DFT results

crystal & functional & remark & Gibbs free energy change on adsorption (harmonic) at 200 °C and 10 Pa [eV] & Gibbs free energy change on adsorption (harmonic) at 300 °C and 10 Pa [eV] & Gibbs free energy change on adsorption (harmonic) at 400 °C and 10 Pa [eV] \\
\hline
CH$_2$CCHCCH adsorbed on the Al-terminated θ-CuAl$_2$(001) surface & optB88-vdW//rev-vdW-DF2 & the same calculation in rev-vdW-DF2 missed its lab check on binding energies & -1.94 & -1.62 & -1.29 \\
SiH$_3$Cl adsorbate on TaSi$_2$(10-12), Si-terminated & r2SCAN+rVV10//rev-vdW-DF2 & the same calculation in rev-vdW-DF2 missed its lab check on binding energies & 0.19 & 0.44 & 0.70 \\
Al(C$_2$H$_5$)F$_2$ adsorbate on Al$_3$Ti(110), Al-terminated & r2SCAN+rVV10//rev-vdW-DF2 & the same calculation in rev-vdW-DF2 missed its lab check on binding energies & -0.81 & -0.53 & -0.25 \\
TiBr$_3$ on Al-terminated γ-TiAl(110) & optB88-vdW//rev-vdW-DF2 & the same calculation in rev-vdW-DF2 missed its lab check on binding energies & -1.42 & -1.15 & -0.87 \\
Ti(CH3CH(CH3)O)4 adsorbed on Si-terminated C54-TiSi2(111) & r2SCAN+rVV10//rev-vdW-DF2 & the same calculation in rev-vdW-DF2 missed its lab check on binding energies & -0.27 & 0.08 & 0.42 \\
SiF(CH3)3 adsorbed on W(110) & rev-vdW-DF2 & this method missed its lab check on binding energies & 0.64 & 0.88 & 1.11 \\
WI$_4$/t-WSi$_2$(112) (Si-terminated) & r2SCAN+rVV10//rev-vdW-DF2 & the same calculation in rev-vdW-DF2 missed its lab check on binding energies; the surface itself rearranges; some starts fell apart, so it may be short-lived & -2.31 & -2.02 & -1.73 \\
AlCpI2 adsorbed on Al/Sc-terminated Al3Sc(111) & RPBE//rev-vdW-DF2 & the same calculation in rev-vdW-DF2 missed its lab check on binding energies & 0.45 & 0.73 & 1.00 \\
Co(0001) with adsorbed BH$_2$OC(CH$_3$)(CHC(CH$_3$)(O)) & r2SCAN+rVV10//rev-vdW-DF2 & the same calculation in rev-vdW-DF2 missed its lab check on binding energies & -0.53 & -0.22 & 0.09 \\
PF3 adsorbed on Si-terminated MnP-type RhSi(011) (axes b < a < c) & optB88-vdW//rev-vdW-DF2 & the same calculation in rev-vdW-DF2 missed its lab check on binding energies & 0.09 & 0.34 & 0.58 \\
adsorbed SiH$_3$Cl on silicon-terminated MoSi$_2$(10-11) (hexagonal polymorph) & r2SCAN+rVV10//rev-vdW-DF2 & the same calculation in rev-vdW-DF2 missed its lab check on binding energies & 0.74 & 0.94 & 1.15 \\
Si-terminated IrSi(011) with adsorbed cyclo[CH$_2$CH$_2$CH$_2$CH$_2$CH$_2$CH$_2$CHCH] (axes b < a < c) & optB88-vdW//rev-vdW-DF2 & the same calculation in rev-vdW-DF2 missed its lab check on binding energies & 0.01 & 0.30 & 0.59 \\
CH$_4$ adsorbate on NiSi$_2$(111), Si-terminated & rev-vdW-DF2 & this method missed its lab check on binding energies & 0.66 & 0.80 & 0.95 \\
cyclo-CH$_2$CH$_2$CH$_2$CH$_2$CH$_2$CH$_2$ adsorbed on Ir(111) & optB88-vdW//rev-vdW-DF2 & the same calculation in rev-vdW-DF2 missed its lab check on binding energies & 0.28 & 0.52 & 0.75 \\
NH$_3$ adsorbate on the Al/Co-terminated CoAl(110) facet & optB88-vdW//rev-vdW-DF2 & the same calculation in rev-vdW-DF2 missed its lab check on binding energies & 0.24 & 0.46 & 0.68 \\
CH3NH2 adsorbed on Si-terminated TiSi(210) (axes b < c < a) & rev-vdW-DF2 & this method missed its lab check on binding energies & -0.13 & 0.11 & 0.35 \\